DFT results

PBEsol (partly with r2SCAN force constants) + T-matrix and Boltzmann transport predicts that F on O's site in alpha-Ga2O3 (R-3c) (charge +1, no free-carrier scattering, 1e20 defects/cm³, averaged over directions) (remark: the same calculation in r2SCAN missed its lab check on dopants that give free carriers; the defect's scattering is probably a little low) has a reduction of the lattice thermal conductivity at 300 K of 3.1 % and an added thermal resistivity at 300 K of 2.1 m K/kW.
PBEsol (partly with r2SCAN force constants) + T-matrix and Boltzmann transport gives a Li interstitial (Li_i) in Ge (charge +1, no free-carrier scattering, 1e20 defects/cm³) (remark: the same calculation in r2SCAN missed its lab check on dopants that give free carriers; the host's gap nearly or wholly closes in this functional) a reduction of the lattice thermal conductivity at 300 K of 9.3 % and an added thermal resistivity at 300 K of 2.0 m K/kW.